DFT results

In experiments on the (110) surface of GaAs (F-43m), the electron affinity is 4.07 eV (single crystal, (110) face, photoelectric threshold minus gap). With PBEsol+D3(BJ), we obtain for the (110) surface of zinc-blende GaAs in F-43m (10.1 Å film) an electron affinity χ of 4.1 eV.
With DFT (PBE), we obtain for a neutral S vacancy (3-fold site) in a sheet of Sb4S3Te3 (20-atom cell) an electron affinity χ of 4.5 eV.
With DFT (PBE), we obtain for the (100) Pb₇S₆Se surface in C2/m (8.6 Å film) an electron affinity χ of 3.9 eV.
With HSE03, we obtain for a nanosheet of WS₂ (tungsten(IV) sulfide) an electron affinity χ of 3.9 eV.
With rVV10, we obtain for a nanosheet of ordered W₀.₅Mo₀.₅O₃ in Pm (2 layers) (remark: doubtful) an electron affinity χ of 8.1 eV.
With DFT (PBEsol), we obtain for the (010) ordered Hf₀.₅Zr₀.₅S₂ surface in P2₁/m (5.6 Å film) an electron affinity χ of 4.3 eV.
Calculations on the (010) Ge₂BiSbTe₅ surface in Cm (9.2 Å film) with hybrid DFT (HSE06) (remark: doubtful: the step to a band edge, which was taken from another method's bands, may not hold here) yield an electron affinity χ of 4.7 eV.
Calculations on the (11-20) ordered In₀.₅Ga₀.₅P₀.₅Sb₀.₅ surface in R3m (4.3 Å film) with DFT (PBE) yield an electron affinity χ of 3.7 eV.
With DFT (PBE), we obtain for the (010) ordered Hf₀.₅Zr₀.₅O₂ surface in Pc (15.1 Å film) an electron affinity χ of 3.5 eV.
With hybrid DFT (HSE06), we obtain for a nanosheet of Sb₂S₃ (diantimony trisulfide) an electron affinity χ of 4.4 eV.
Calculations on the (100) surface of In3As2Sb in Imm2 (6.7 Å film) with DFT (PBE) yield an electron affinity χ of 4.3 eV.
Calculations on a sheet of InGaSeTe in P3m1 (3 layers) with PBE+D3 (remark: doubtful) yield an electron affinity χ of 4.2 eV.
With DFT (PBEsol), we obtain for the (110) half-Heusler ZrCoBi surface (4.4 Å film) an electron affinity χ of 3.8 eV.
With DFT (PBE), we obtain for the (11-20) ordered Si₀.₅Ge₀.₂₅Sn₀.₂₅ surface in P3m1 (4.1 Å film, hydrogen-capped) an electron affinity χ of 2.7 eV.
Measurements on Si3N4 (amorphous) find an electron affinity of 2.1 eV. Calculations on the (0001) beta-trisilicon tetranitride surface in P6₃/m (7.3 Å film) with DFT-LDA yield an electron affinity χ of 4.2 eV.
Calculations on a nanosheet of SnBeS₂ in Cm (1 layer) with r2SCAN+D3(BJ) (remark: doubtful) yield an electron affinity χ of 4.2 eV.
In the lab, HgTe (F-43m) shows an electron affinity of 5.5 eV. Calculations on the (110) surface of HgTe in F-43m (6.9 Å film) with DFT-LDA yield an electron affinity χ of 4.5 eV.
With DFT-LDA, we obtain for the (110) surface of zinc-blende SiGe in F-43m (9.8 Å film, hydrogen-capped) an electron affinity χ of 3.6 eV.
In experiments on the (10-10) surface of ZnO (P63mc), the electron affinity is 4.6 eV (single crystal, (10-10) face, sputtered and annealed, extrapolated to time zero after annealing, ARUPS). Calculations on the (10-10) surface of wurtzite ZnO in P63mc (11.2 Å film) with HSE06@PBE yield an electron affinity χ of 4.7 eV.
Calculations on the (010) surface of In2ScAlN4 in Cm (8.6 Å film) with DFT (r2SCAN) yield an electron affinity χ of 3.6 eV.
With DFT (PBE), we obtain for the (11-20) ordered AlSb₀.₅P₀.₅ surface in R3m (4.1 Å film) an electron affinity χ of 3.5 eV.
Calculations on the (10-10) ordered Sn₀.₅Ge₀.₅ surface in P6₃mc (3.7 Å film, hydrogen-capped) with DFT (PBEsol) yield an electron affinity χ of 3.5 eV.
As measured, SiO2 (amorphous) has an electron affinity of 0.9 eV (300 K, approximate). With AM05, we obtain for the (100) alpha-cristobalite silicon(IV) oxide surface in P4₁2₁2 (5.0 Å film) an electron affinity χ of 2.8 eV.
Calculations on a nanosheet of ordered Sb₂Se₀.₅S₂.₅ in Cm (1 layer) with r2SCAN+D4 (remark: doubtful) yield an electron affinity χ of 4.8 eV.
Calculations on a sheet of WSSe in Cm (2 layers) with PBE+D3(BJ) (remark: doubtful) yield an electron affinity χ of 4.0 eV.
Calculations on the (11-20) In₂AlNP₂ surface in P3m1 (5.8 Å film) with DFT (PBEsol) yield an electron affinity χ of 4.5 eV.
Calculations on a sheet of W2S3Se in Pm (1 layer) with vdW-DF (remark: doubtful) yield an electron affinity χ of 4.4 eV.
In experiments on CdTe (F-43m), the electron affinity is 4.28 eV (p-type). With HSE06@PBE, we obtain for the (10-10) hexagonal cadmium(II) telluride surface (16.2 Å film) an electron affinity χ of 4.0 eV.
With DFT (PBE), we obtain for the (010) surface of SnGe4STe4 in Cm (8.4 Å film) an electron affinity χ of 4.0 eV.
With DFT-LDA, we obtain for a nanosheet of Mg₄H₂O₅ in P-3m1 (2 layers) an electron affinity χ of 1.2 eV.
With DFT (PBE), we obtain for the (11-20) ordered Hg₀.₂Zn₀.₈Se₀.₆Te₀.₄ surface in R3m (8.3 Å film) an electron affinity χ of 3.8 eV.
With revPBE+D3(BJ), we obtain for the (11-20) surface of GaAlP2 in P3m1 (5.8 Å film) an electron affinity χ of 4.4 eV.